Simulation summary

Q: What does r²SCAN+U give for Fe2TeO6 (P42/mnm, No. 136)?
A: The mean Bader charge (Fe) is 2.00 e, the mean Bader charge (Te) is 3.46 e and the mean Bader charge (O) is -1.24 e.

Q: What does r²SCAN+rVV10 give for Ag3TeS3Br (R3m, No. 160)?
A: The nearest neighbours (Te–S) is 2.39 Å, the nearest neighbours (Ag–S) is 2.52 Å and the nearest neighbours (Ag–Br) is 2.77 Å.